Formula	Symmetry	Case	Functional	Result
orthorhombic Ag1 Sc1 Se2	P2₁2₁2₁	(001)-oriented surface, 13.1 Å thick film	PBEsol	electron affinity 5.13 eV
monoclinic Ga1 Nb5 Sb2	C2/c	neutral Nb-on-Sb antisite, cell size N_atoms = 32	HSE06	density of states within about 0.4 eV of the Fermi level 0.469 states/eV per atom
InAl2As3	Cc	-	r2SCAN	energy of formation -0.55 eV/atom
rhombohedral Ni2 Pd1 Sn4	R-3m	neutral Sn-on-Pd antisite, cell size N_atoms = 28	r2SCAN	density of states within about 0.4 eV of the Fermi level 0.349 states/eV per atom